hcp indium (P6_3/mmc); r2SCAN (remark: doubtful: the k-mesh, or the interpolation on it, may be too coarse); lattice parameter a: 3.406 Å; c-axis lattice parameter: 5.284 Å; average nearest-neighbor distance ⟨dNN⟩: 3.293 Å
orthorhombic SrPd2Ga (Pmmn); MACE-MPA-0 (machine-learned potential); incompressibility: 43 GPa
rhombohedral Ta2Cr3Co (R-3m); AM05; density of states within about 0.4 eV of the Fermi energy: 1.300 states/eV per atom; spin polarisation near the Fermi level: -0.63 %; largest atomic spin magnetic moment: 0.342 μ_B
orthorhombic CaPd2Al (Pmmn); r2SCAN; density of states within about 0.4 eV of the Fermi energy: 0.352 states/eV per atom